Simulation summary

| crystal | space group | method | calculated smallest direct gap [eV] |
|---|---|---|---|
| BaLiAgGeSe₄ | I-4 | optB88-vdW | 0.670 |
| Bi₄Sb₂STe₈ | C2/m | r2SCAN meta-GGA | 0.443 |